Computed values

reaction GeO₂(g) + e⁻ → GeO⁻(g) + O(g); PBE0-D3(BJ)//ωB97X-D3(BJ) (remark: not checked against measurements); thermodynamic threshold energy at 0 K: 2.57 eV
Al at the Σ5 (310)[001] symmetric tilt grain boundary in fcc Cu, one solute atom per 0.81 nm²; r2SCAN (remark: only its sign was checked against measurements); Rice-Wang embrittlement energy per solute atom, signed negative for embrittlers and positive for cohesion enhancers, solute at its lowest-energy site on either fracture surface: 0.13 eV; Δ(2γ_int), solute at its most stable site on either fracture surface: 0.03 J m⁻²
dried amorphous SiO₂ with strained, exposed Si sites and 1.4 free OH/nm², band of the antisymmetric C-H stretch of CH3 bonded to Si (6 modes per cell) at the reacting site after the step O-H* + SiMe3(NMe2) → O-SiMe3* + HNMe2, cell covering 1.5 square nanometres; rev-vdW-DF2 (remark: not checked against measurements; one small patch, and a learned potential made the glass; the product may have lower forms); out-of-plane IR intensity per cell: 7.7 km/mol
AlHMe2 adsorbed on Ru(0001), with a quarter layer of O in hcp hollows (2×2), non-dissociative adsorption, θ = 0.99 nm⁻²; r2SCAN+rVV10 (remark: partly dissociated, with a bond stretched by over 18%; at best metastable, as a reacted form is lower in r2SCAN+rVV10); surface preparation energy (distortion to the adsorption geometry): 0.25 eV; distortion energy of the adsorbate, E_dist,ads: 1.35 eV; interaction energy of the strained adsorbate and surface in the distortion/interaction analysis: -4.44 eV; nonlocal dispersion contribution to the adsorption energy: -0.42 eV
LaRu2Ge2 (space group I4/mmm), r2SCAN structure; HSE06; areal ballistic conductance for transport normal to the (001) plane: 0.569 ×10¹⁵ S/m²; areal ballistic conductance for transport normal to the (100) plane: 0.310 ×10¹⁵ S/m²; areal ballistic conductance for transport normal to the (110) plane: 0.332 ×10¹⁵ S/m²; areal ballistic conductance for transport normal to the (101) plane: 0.368 ×10¹⁵ S/m²; areal ballistic conductance for transport normal to the (111) plane: 0.340 ×10¹⁵ S/m²
tetragonal (P42/nmc) HfO2 with Sr on 3.12% of the cation sites and compensating vacancies on 1.56% of the O sites, stress-free, one quasi-random Hf31SrO63 cell; LDA (remark: not checked against measurements; the tetragonal cell is distorted, and is tetragonal only on average); mean electronic dielectric constant: 5.10
Σ77 (8-23)[11-2] symmetric tilt grain boundary in fcc Rh; PBEsol (remark: the same calculation in r2SCAN missed its lab check; a lower structure may exist; may depend on the cell's size); excess energy of the grain boundary per unit area: 1.560 J m⁻²
gas-phase reaction SiH(NMe2)3 + H2O → Si(NMe2)3(OH) + H2; r2SCAN-D4//PBE0-D3(BJ) (remark: not checked against measurements; the barrier from the reactants' complex may be much higher); single-step enthalpy barrier at 298 K from separated reactants: 127.7 kJ/mol
TiO₂:Al (rutile, 2 Al_Ti + 1 V_O in 16 f.u.), min-energy config. found, (100) film, +2% biaxial strain, SG P1, ideal rutile axes, monodomain, 0 K, const. strain; LDA (remark: the same calculation in r2SCAN+rVV10 missed its lab check; the rutile cell can't hold a distortion that may lower it; the cell is polar, so this may be a frozen ferroelectric's response; undoped rutile TiO2 comes out much too soft); average static dielectric constant: 111; out-of-plane static dielectric constant: 75.1; a-axis static dielectric constant: 75.4; static κ along the b axis: 94.0; static permittivity εc: 165
molybdenum disilicide, crystal surface cut parallel to the (2 1 -3) plane, C11b structure, unreconstructed, vicinal to (110); RPBE on rescaled PBEsol geometries (remark: not checked against measurements); electron work function: 4.05 eV
aqueous cleavage of the Si-C bond of Si(OH)3-C2H5 (a cluster model of a low-k film, as made or after a plasma) by F⁻, 3 additional explicit water molecules, 1 M etchant, associative mechanism; DLPNO-CCSD(T)/CBS//B3LYP-D4 plus ωB97M-V/SMD solvation (remark: this method missed its lab check); ΔG‡ at 25 °C (maximum rise in G from the reactants or any prior minimum): 172.4 kJ/mol; log10 of the per-bond transition state theory rate in s⁻¹ at 25 °C in 1 M etchant: -17.4
bare Cu(111) versus hydroxylated monoclinic ZrO2(-111), with 4.5 bridging OH per nm², initial uptake of HfCl4 with no inhibitor, precursor at 10 Pa; transition-state theory on r2SCAN+rVV10 (no better than guessing on published processes) (remark: this method missed its lab check on sticking probabilities; first steps on ideal surfaces, not a film's selectivity; the limits are for a further step that takes 1 s or no time; this approach missed its lab check on selectivity; uptake on ZrO2 may be too high); lower bound on the base-10 logarithm of the uptake rate on Cu(111) relative to ZrO₂ at 150 °C: -3.0; lower bound on the base-10 logarithm of the uptake rate on Cu(111) relative to ZrO₂ at 250 °C: -5.5; lower bound on the base-10 logarithm of the uptake rate on Cu(111) relative to ZrO₂ at 350 °C: -7.2; maximum log10 ratio of uptake rates, Cu(111) over ZrO₂, at 150 °C (upper bound): 0.0; maximum log10 ratio of uptake rates, Cu(111) over ZrO₂, at 250 °C (upper bound): 0.0; maximum log10 ratio of uptake rates, Cu(111) over ZrO₂, at 350 °C (upper bound): 0.0